* tetragonal Co3Ga2 (space group #123): HSE03 calculated band gap 0.00 eV
* tetragonal CsNaTe(100) surface (space group #129), film 10.5 angstroms in thickness: r2SCAN meta-GGA ionization potential 3.70 eV
* tetragonal Zn3Al(110) surface (space group #123), film 5.9 angstroms in thickness: r2SCAN meta-GGA surface energy 1.07 J/m²
* Zr5Te4 (space group I4/m), (001) surface, 3.8 Å film: HSE06 hybrid DFT calculated band gap 0.25 eV
* tetragonal NaZnAsO4 (space group #82): DFT (PBEsol) mean electron effective mass 0.43 electron masses
* monoclinic Pb2O3 (space group #14): HISS calculated band gap 2.39 eV
* tetragonal Hf2CrRh(110) surface (space group #123), film 9.0 angstroms in thickness: HSE06 hybrid DFT work function 4.00 eV
* HfSnPtSe6, neutral Hf-on-Sn antisite in a sheet, 36-atom cell, from the pure elements: r²SCAN+D3(BJ)-ATM formation energy -3.32 eV
* hexagonal ScTiPt (space group #189): HSE06 hybrid DFT density of states within about 0.4 eV of the Fermi level 0.469 states/eV per atom
* CaAl2Te4 (space group P4/nbm): DFT (PBEsol) elastic Debye temperature 202.5 K
* trigonal GaBPSb (space group #156), neutral interstitial gallium (Ga_i), 36-atom supercell, referenced to the pure elements: DFT-LDA (remark: doubtful: it includes the strain energy of another functional's geometry) formation energy 2.95 eV
* V2CoPd (space group P4/mmm), (110) surface, 5.5 Å film: SevenNet-l3i5 (machine-learned potential) surface energy 2.35 J/m²